DFT results

Pd on Zr's site in amorphous ZrB2, mean over sites by RPBE on r2SCAN geometries (remark: not checked against measurements; a learned potential made the glass; some hops end in hardly any well; sites were chosen for an easy hop of the host's atom) => vacancy exchange barrier with a neighboring Zr vacancy 0.71 eV